Calculated properties

| formula | symmetry | system | theory | remark | result |
|---|---|---|---|---|---|
| AlSb | F-43m | Sn on Al's site, charge +1 | DFT (r2SCAN) | - | diagonal element of the isotropic on-site force-constant matrix of Sn 9.0 eV/Å² |
| α-germanium | - | substitutional tin (SnGe), charge state q = 0 | hybrid DFT (HSE06) | - | diagonal element of the isotropic on-site force-constant matrix of Sn 12.0 eV/Å² |
| 4H-silicon carbide | - | substitutional tin on the carbon site (SnC), 4H, hex. C lattice site, uncharged | hybrid DFT (HSE06) | from a small supercell, whose images affect the defect strongly | on-site IFC of Sn (softest axis) 27.4 eV/Å²; intermediate principal value of the onsite force-constant tensor Φ_ii of the tin atom 28.3 eV/Å²; on-site force constant of Sn along the stiffest direction 28.3 eV/Å² |
| wurtzite aluminum nitride | - | substitutional tin on the aluminum site (SnAl), q = +1 | hybrid DFT (HSE06) | - | on-site IFC of Sn (softest axis) 25.8 eV/Å²; intermediate principal value of the onsite force-constant tensor Φ_ii of the tin atom 29.3 eV/Å²; on-site force constant of Sn along the stiffest direction 29.3 eV/Å² |
| corundum-type gallium oxide | - | substitutional tin on the gallium site (SnGa), q = +1 | DFT (PBEsol) | - | on-site IFC of Sn (softest axis) 24.5 eV/Å²; intermediate principal value of the onsite force-constant tensor Φ_ii of the tin atom 29.6 eV/Å²; on-site force constant of Sn along the stiffest direction 29.6 eV/Å² |
| beta-silicon nitride | - | substitutional tin on the silicon site (SnSi), relaxed off-site Sn, interstitial–vacancy-like configuration, defect charge -2 | DFT (r2SCAN) | - | on-site IFC of Sn (softest axis) 12.4 eV/Å²; intermediate principal value of the onsite force-constant tensor Φ_ii of the tin atom 12.4 eV/Å²; on-site force constant of Sn along the stiffest direction 24.3 eV/Å² |
| zincblende boron arsenide | - | substitutional tin on the arsenic site (SnAs), q = -1 | hybrid DFT (HSE06) | - | diagonal element of the isotropic on-site force-constant matrix of Sn 19.5 eV/Å² |
| rutile germanium dioxide | P42/mnm, no. 136 | substitutional tin on the germanium site (SnGe), charge state q = 0 | DFT (r2SCAN) | - | on-site IFC of Sn (softest axis) 25.5 eV/Å²; intermediate principal value of the onsite force-constant tensor Φ_ii of the tin atom 32.0 eV/Å²; on-site force constant of Sn along the stiffest direction 46.1 eV/Å² |
| zinc-blende AlP | F-43m | Sn on P's site, charge -1 | DFT (PBEsol) | - | diagonal element of the isotropic on-site force-constant matrix of Sn 11.6 eV/Å² |
| zincblende gallium antimonide | - | substitutional tin on the gallium site (SnGa), q = +1 | DFT (PBEsol) | the host's gap nearly or wholly closes in this functional | diagonal element of the isotropic on-site force-constant matrix of Sn 8.7 eV/Å² |
| zincblende indium phosphide | - | substitutional tin on the phosphorus site (SnP), q = -1 | DFT (r2SCAN) | - | diagonal element of the isotropic on-site force-constant matrix of Sn 11.2 eV/Å² |
| magnesium oxide | Fm-3m, no. 225 | substitutional tin on the magnesium site (SnMg), q = +2 | DFT (PBEsol) | - | diagonal element of the isotropic on-site force-constant matrix of Sn 29.4 eV/Å² |
| baddeleyite-type hafnium oxide | - | substitutional tin on the hafnium site (SnHf), charge state q = 0 | DFT (PBEsol) | - | on-site IFC of Sn (softest axis) 19.6 eV/Å²; intermediate principal value of the onsite force-constant tensor Φ_ii of the tin atom 22.6 eV/Å²; on-site force constant of Sn along the stiffest direction 24.3 eV/Å² |
| indium gallium zinc oxide | R3m, no. 160 | substitutional tin on the indium site (SnIn), ordered structure, +1 charge state | hybrid DFT (HSE06) | - | on-site IFC of Sn (softest axis) 17.2 eV/Å²; intermediate principal value of the onsite force-constant tensor Φ_ii of the tin atom 27.7 eV/Å²; on-site force constant of Sn along the stiffest direction 27.7 eV/Å² |
| zincblende gallium phosphide | F-43m, no. 216 | substitutional tin on the gallium site (SnGa), q = +1 | hybrid DFT (HSE06) | - | diagonal element of the isotropic on-site force-constant matrix of Sn 13.4 eV/Å² |
| cubic diamond (carbon) | - | substitutional tin (SnC), charge state q = 0 | DFT (r2SCAN) | - | diagonal element of the isotropic on-site force-constant matrix of Sn 53.8 eV/Å² |
| zincblende indium arsenide | F-43m, no. 216 | substitutional tin on the indium site (SnIn), q = +1 | DFT (PBEsol) | the host's gap nearly or wholly closes in this functional | diagonal element of the isotropic on-site force-constant matrix of Sn 9.2 eV/Å² |